According to PET-OMAD-S (machine-learned potential), a Ga-on-Si substitution (site 1 of 3) in GeNi6Pt2Si3 (space group Pm) (sublattice concentration 1/6) has a substitution energy of 0.25 eV. At the r²SCAN level, Cd4OS3 (space group P-43m) (remark: doubtful: it includes the strain energy of another functional's geometry) shows an energy of mixing from CdO and CdS in the F-43m structure of 40.91 meV/atom.